Computed values

Task: estimate the PBEsol result for titania (Fd-3m, #227) (-0.75% (110) biaxial strain) (remark: doubtful).
Answer: lowest ω_opt(Γ) (< 0 if imaginary) -42.34 cm-1

Task: estimate the PBE+D3(BJ) result for Ga2AlAs3 (Cm, #8) (ordered, space group Cm, 44% unlike pairs) (remark: doubtful: it includes the strain energy of another functional's geometry).
Answer: ΔE relative to the Cm ordered structure (50% unlike pairs) -0.336 meV/atom

Task: estimate the PBE result for PdAg3 (I4/mmm, #139) (uniaxially strained by +3% along [001], zero transverse strain).
Answer: lowest ω_opt(Γ) (< 0 if imaginary) 101.8 cm-1

Task: estimate the PBEsol result for IrCo (R-3m, #166) (uniaxially strained by +2.4% along [0001], zero transverse strain).
Answer: mean nearest-neighbour distance 2.614 Å, minimum distance from Ir to its nearest neighbors 2.614 Å and first-shell Ir bond distance (max.) 2.633 Å

Task: estimate the PBEsol result for In2NSb (R3m, #160).
Answer: density of states within about 0.2 eV of the Fermi energy 0.420 states/eV per atom

Q: What does PET-OMAD-S (machine-learned potential) give for Ca2Mg4AsBi3 (P3m1, #156)?
A: The volume per atom is 27.7 A^3/atom.

Task: estimate the PBE result for CaC2-type barium peroxide (remark: doubtful).
Answer: reciprocal of the direction-averaged inverse hole effective mass 3.191 m0

Q: What does HSE06@PBE give for GaAlAs2 (P3m1)?
A: The calculated band gap is 1.61 eV.

Task: estimate the PET-OMat-S (machine-learned potential) result for WGeSi (I4mm, #107) (-3% biaxial strain in (001), no Poisson relaxation).
Answer: strain-induced change in total energy 42.31 meV/atom and average in-plane stress (tensile positive) -16.60 GPa

Task: estimate the PBEsol result for HfNb3N4 (P-6m2, #187) (-2.25% biaxial strain in (10-10), no Poisson relaxation).
Answer: mean nearest-neighbour distance 2.156 Å, minimum distance from Hf to its nearest neighbors 2.192 Å and first-shell Hf bond distance (max.) 2.202 Å

Q: What does GW (G₀W₀@PBE) give for tetragonal perovskite PTO (-0.8% [001] uniaxial strain)?
A: The calculated band gap is 3.38 eV.

Q: What does vdW-DF-cx give for PdSe2 (Pa-3) (+4.5% biaxial strain in the (001) plane)?
A: The density of states within about 0.4 eV of the Fermi energy is 0.544 states/eV per atom.